Calculated properties

[GW (G0W0 from HSE06)] PtHgS2 in P3m1, trigonal: calculated band gap Eg = 1.5 eV